Computed values

AlYCO [R-3m] was studied in HSE, where its calculated smallest valence-to-conduction band separation at the same k-point equals 1.96 eV and its calculated SOC-corrected band gap equals 1.26 eV. C12H8F3N3O [P-1] was studied in HSE, where its calculated smallest valence-to-conduction band separation at the same k-point equals 3.74 eV and its calculated SOC-corrected band gap equals 3.71 eV. Na2MnSe3 [C2/m] was studied in HSE, where its calculated smallest valence-to-conduction band separation at the same k-point equals 1.04 eV. Al2(HPO3)3·4H2O [P21] was studied in HSE, where its calculated smallest valence-to-conduction band separation at the same k-point equals 7.83 eV and its calculated SOC-corrected band gap equals 7.80 eV. Within r²SCAN+rVV10, Be(NO3)2·4H2O [I-42d] is found to have a calculated smallest valence-to-conduction band separation at the same k-point of 4.21 eV. Within HSE, chromium vanadium selenide (Cr2VSe4) [C2/m] is found to have a calculated smallest valence-to-conduction band separation at the same k-point of 1.42 eV. Within GW (G₀W₀@r²SCAN), magnesium niobium oxide (Mg3Nb2O8) [C2/m] is found to have a calculated smallest valence-to-conduction band separation at the same k-point of 7.17 eV, a QP renormalization factor Z_VBM of 0.77, a quasi-particle pole strength at the conduction band bottom of 0.81, a calculated SOC-corrected band gap of 7.02 eV and a calculated lowest direct bandgap including spin-orbit interaction of 7.16 eV. Within HSE, ordered TiI1.5Br1.5 [Pm] is found to have a calculated smallest valence-to-conduction band separation at the same k-point of 2.27 eV and a calculated SOC-corrected band gap of 2.23 eV.